* alpha-Ga2O3 (space group R-3c), B on Ga's site, charge +4, B relaxed off the site: r2SCAN (remark: rough, as an atom is too loosely held to be harmonic) stretching force constant between B and O (the nearest O among the neighbors of B and of its starting site) 20.6 eV/Å², stretching force constant between B and O (the 2nd nearest O among the neighbors of B and of its starting site) 13.5 eV/Å², stretching force constant between B and O (the 3rd nearest O among the neighbors of B and of its starting site) 12.2 eV/Å², stretching force constant between B and O (the 4th nearest O among the neighbors of B and of its starting site) 0.2 eV/Å², stretching force constant between B and Ga (the nearest Ga among the neighbors of B and of its starting site) 6.7 eV/Å², stretching force constant between B and O (the 5th nearest O among the neighbors of B and of its starting site) 1.7 eV/Å²
* bixbyite In<sub>2</sub>O<sub>3</sub> (space group Ia-3, No. 206), B at the In position (BIn), C2-symmetric In site, charge +3, 1 unpaired electron, B relaxed off the site: PBEsol (remark: rough, as an atom is too loosely held to be harmonic) stretching force constant between B and O (the nearest O among the neighbors of B and of its starting site) 14.6 eV/Å², stretching force constant between B and O (the 2nd nearest O among the neighbors of B and of its starting site) 9.1 eV/Å², stretching force constant between B and O (the 3rd nearest O among the neighbors of B and of its starting site) 7.3 eV/Å², stretching force constant between B and O (the 4th nearest O among the neighbors of B and of its starting site) 3.9 eV/Å², stretching force constant between B and O (the 5th nearest O among the neighbors of B and of its starting site) 2.3 eV/Å², stretching force constant between B and O (the 6th nearest O among the neighbors of B and of its starting site) 0.0 eV/Å²